DFT results

monoclinic CoTi2S4 (space group C2/m, No. 12), neutral S monovacancy, Wyckoff 4i, x = 0.38, y = 0, z = 0.71, sulfur-rich growth / DFT (r2SCAN) / formation energy before geometry optimization 3.64 eV / total moment difference (final − initial) 0.9 μB
hexagonal MoSn2 (space group P6_222, No. 180), neutral Sn monovacancy, Wyckoff position 6f at (0.5, 0, 0.4), in the Sn-rich limit / DFT (r2SCAN) / formation energy before geometry optimization 2.88 eV / total moment difference (final − initial) 0.0 μB
triclinic LiCaP3O9 (space group P-1, No. 2), neutral Ca monovacancy, Ca-rich limit / DFT (r2SCAN) / formation energy before geometry optimization 13.40 eV / total moment difference (final − initial) 2 μB
monoclinic Sc6P3Se2S (space group C2/m, No. 12), neutral Se monovacancy, Se-rich limit / DFT (r2SCAN) / formation energy before geometry optimization 4.22 eV / total moment difference (final − initial) 0.0 μB